First-principles data

[PBEsol] In2GaAs2Sb (I-4m2), hafnium on the indium site, substituted fraction x = 1/10: substitution energy = 0.76 eV
[MACE-MPA-0 (machine-learned potential)] Sc4SbTe3 (Cmmm), arsenic on the antimony site, substituted fraction x = 1/4: substitution energy = -1.06 eV
[HSE06] LiInSi2O6 pyroxene(001), 7.6 Å thick film: calculated lowest direct band-gap energy E_dir = 3.292 eV
[LAK] KBr3 (R-3m), (11-20) surface, 10.6 Å film (remark: doubtful: it includes the strain energy of another functional's geometry): surface energy σ = 0.10 J/m²
[HSE06] TaNb2MoCo8 (Cm), neutral Co vacancy (site 1 of 4), 36-atom cell (remark: doubtful: the cells may be in different spin or electronic states, so their differences needn't come from the stated change): total spin magnetic moment of the cell = 51.6 μB, highest spin moment of any atom = 2.195 μB
[PBEsol] TaNbMoMn (P4mm), chromium on the manganese site, substituted fraction x = 1/8: average DOS within approximately ±0.4 eV of the Fermi level = 0.680 states/eV per atom
[r2SCAN] Ba2AgCu (R3m), neutral Ag vacancy, 28-atom cell: average DOS within approximately ±0.4 eV of the Fermi level = 0.778 states/eV per atom
[HSE06] TiSbTe(100) (Immm), 11.1 Å thick film: work function φ = 4.37 eV